## α-cristobalite SiO2(101) with 4.9 single silanols per nm², band of the Si-O stretch of OH bonded to Hf and Si (mixed with the Si-O stretch of OH bonded to Ga and Si; one mode per cell) at the reacting site after the step Ga-O-H* + HfCl4 → Ga-O-HfCl3* + HCl (earlier: GaMe3 binds at O-H and loses Me as CH4, then H2O replaces the grafted group's Me with OH, releasing CH4 (twice)), 1.6 nm² cell
r²SCAN+rVV10 results
remark: not checked against measurements; the product may have lower forms
infrared intensity I⊥ (per cell, field perpendicular to the surface plane): 57 km/mol